Simulation summary

Compound	Space group	System	Method	Remark	Principal ⁶⁹Ga hyperfine value (smallest in size) [MHz]	Principal ⁶⁹Ga hyperfine value (middle in size) [MHz]	Principal ⁶⁹Ga hyperfine value (largest in size) [MHz]
IGZO	P2/m, no. 10	Sn(In)–Zn(Ga) pair, Ga and Zn ordered in rows, charge +1, spin 1/2, on the In site with 6 O at a mean 2.19 Å, about Cs symmetry, nucleus: Ga with 5 O at 1.89 to 2.00 Å, 1.94 Å from the atom with the most spin	hybrid DFT (HSE06)	the isotropic part lacks core polarization	-66.5	-68.8	-70.8